First-principles data

Formula & Space group & Case & Functional & net spin moment [Bohr magnetons per atom] \\
\hline
NaPrO2 & I41/amd & - & PBE0 & 0.50 \\
AlCo₂Ta(110) surface & Fm3̄m & 6.2 Å thick layer & DFT (r2SCAN) & 0.29 \\